Calculated properties

Formula	Space group	Case	experimental value	Theory	Remark	Result
ordered CdSe0.5Te0.5	Cm	-	-	DFT (PBE)	-	theoretical maximum gap around the Fermi energy 0.366 eV; theoretical energy gap between occupied and unoccupied states 0.366 eV
Cd1 Hg4 Se6 Zn1	Cm	-	-	r2SCAN meta-GGA	doubtful: it includes the strain energy of another functional's geometry	formation energy -0.4 eV/atom
Co1 Mo2 W1	C2/m	-	-	EAM (force field)	-	atomic volume 15 Å³/atom
O8 Sn1 Ti3	R-3	-	-	DFT (PBE)	doubtful: it includes the strain energy of another functional's geometry	formation energy -2.5 eV/atom
(11-20) ordered TiSi0.5Ge0.5 surface	P-6m2	film 7.0 angstroms in thickness	-	DFT-LDA	doubtful: it includes the strain energy of another functional's geometry	E_surf 1.8 J/m2
(100) Ir1 Sb1 Te1 surface	Pca21	film 9.6 angstroms in thickness	-	r2SCAN meta-GGA	-	E_vac − E_VBM 4.9 eV
Bi1 Sb1 Se3	R3m	freestanding sheet, 1L	-	PBE+D3(BJ)	-	average nearest-neighbor distance 2.860 Å; z_max − z_min of the atomic positions 6.974 Å; unit cell dimension a 4.064 Å
(110) silicon-I surface	-	13.6-Å-thick slab passivated with hydrogen	-	rev-vdW-DF2	-	electron affinity 3.7 eV
Cr1 Nb1 P2 W2	P4mm	point defect Ti_Nb, 1-in-4 replacement	-	DFT (PBE)	doubtful: the cell, or its vacuum, may be too small for this result	average bond length at the dopant site (14 nearest neighbors) 2.819 Å
CaPd2Si2	I4/mmm	As substituting for Si, 1 in 10	-	r2SCAN meta-GGA	-	electronic density of states near the Fermi level (within about 0.4 eV) 0.472 states/eV per atom
Mg1 O1 S4 Zn4	Imm2	-	-	DFT (PBEsol)	-	bulk elastic modulus 82 GPa
Ag2 Ga2 S3 Se1	C2	-	-	DFT (PBEsol)	-	theoretical density 5.011 g/cm³; average nearest-neighbor distance 2.370 Å; unit cell dimension a 12.11 Å; b-axis lattice constant 5.683 Å; unit cell dimension c 5.776 Å; conventional-cell β 117.9 °
beta-silicon nitride	-	point defect O_N (site 2 of 2), 1-in-16 replacement	-	MACE-MPA-0+D3(BJ) (machine-learned potential)	-	energy of substitution -1.9 eV
LiScO2 (lithium scandate)	P41212	(001) facet, film 9.9 angstroms in thickness	-	rSCAN	-	electron affinity 1.4 eV
MgCd2Zn3O6	P31m	(10-10) surface, 5.1 Å film	-	r2SCAN+D4	-	electron affinity 4.0 eV
(001) scheelite-type zirconium germanate surface	-	film 7.9 angstroms in thickness	-	WC	-	electron affinity 3.5 eV
Al1 Na1 Si1	P4/nmm	point defect Ga_Si, 1-in-8 replacement	-	r2SCAN meta-GGA	-	unit cell dimension a 4.082 Å; unit cell dimension c 7.419 Å; average bond length at the dopant site (4 nearest neighbors) 2.623 Å; relative change in volume per atom 0.378 %
Ru1 Ta1	R-3m	point defect Nb_Ta, 1-in-16 replacement	-	DFT (PBEsol)	-	energy of substitution 0.1 eV
Se2 Te2 Ti1 Zr1	Pm	-	-	PBE+D3(BJ)	-	unit cell dimension a 6.275 Å; b-axis lattice constant 3.683 Å; unit cell dimension c 6.420 Å; theoretical density 6.180 g/cm³; average nearest-neighbor distance 2.650 Å; conventional-cell β 90.23 °
AgTcO4 (silver pertechnetate)	I41/a	-	-	HSE06 hybrid DFT	-	theoretical Eg (direct) 2.338 eV
Co (cobalt)	Fm-3m	(001) facet, film 13.8 angstroms in thickness	Co (Fm-3m): mean surface energy = 2.282 J/m² (high temperature, near melting point)	RPBE	doubtful: it includes the strain energy of another functional's geometry	E_surf 2.2 J/m2
Al1 Cu1	P63/mmc	-	-	DFT (PBE)	-	electronic density of states near the Fermi level (within about 0.4 eV) 0.228 states/eV per atom
4H-SiC	P63mc	neutral C-on-Si antisite (site 1 of 2), 32-atom cell	-	DFT (PBE)	-	mean outward displacement of first-shell atoms from the defect site -0.184 Å; maximum host-atom displacement 0.208 Å
(11-20) Ag1 Cu3 Pt1 surface	R3m	film 4.1 angstroms in thickness	-	SevenNet-0 (machine-learned potential)	-	E_surf 1.4 J/m2
Pb1 S2 Ta1	P63/mmc	point defect Bi_Pb, 1-in-8 replacement	-	MS2	doubtful	electronic density of states near the Fermi level (within about 0.4 eV) 0.332 states/eV per atom
LaFe2Ge2	I4/mmm	(101) surface, 3.8 Å film	-	r2SCAN meta-GGA	doubtful	electronic density of states near the Fermi level (within about 0.2 eV) 1.100 states/eV per atom
akimotoite (magnesium metasilicate)	R-3	-	MgSiO3 (enstatite, Pbca): band gap = 8.8 eV (300 K, normal-incidence specular reflectance)	HSE06@PBE	-	theoretical Eg (direct) 8.502 eV
Mo1 Ru4	P-6m2	point defect Co_Ru (site 3 of 5), x_Co = 12.5%	-	DFT (PBEsol)	-	unit cell dimension a 2.701 Å; unit cell dimension c 21.31 Å; average bond length at the dopant site (12 nearest neighbors) 2.617 Å; relative change in volume per atom -1.824 %
(100) O4 Ti1 W1 surface	I-4m2	film 7.7 angstroms in thickness	-	DFT (PBEsol)	doubtful: it includes the strain energy of another functional's geometry	E_surf 1.0 J/m2
In2O3 (indium oxide)	R3m	point defect Ge_In (5-fold site), 1-in-14 replacement	-	r2SCAN meta-GGA	-	unit cell dimension a 3.487 Å; unit cell dimension c 18.79 Å; average bond length at the dopant site (5 nearest neighbors) 1.860 Å; relative change in volume per atom -1.775 %
Bi2OSe2	-	neutral Se vacancy (4-fold site) in a sheet, 20-atom cell, from the pure elements	-	PET-OMat-S+D3(BJ) (machine-learned potential)	-	energy of formation 1.1 eV
(11-20) As2 B1 Ga2 Sb1 surface	P3m1	film 3.9 angstroms in thickness	-	r2SCAN meta-GGA	-	E_surf 0.6 J/m2